Task: estimate the DFT (PBE) result for Cu2ZnSnSe4 (I-42m) (+0.5% biaxial strain in the (100) plane).
Answer: lattice parameter c 11.58 Å, volumetric mass density 5.420 g/cm^3, average nearest-neighbor distance 2.467 Å, distance from zinc to the closest atom in its first coordination shell 2.509 Å, distance from Zn to its farthest first-shell neighbor 2.509 Å and out-of-plane strain normal to (100) -0.622 %
Measurements on unstrained Cu2ZnSnSe4 (stannite, I-42m) find a = 5.684, c = 11.353 Å (XRD) and a density of 5.67 g/cm³ (298 K).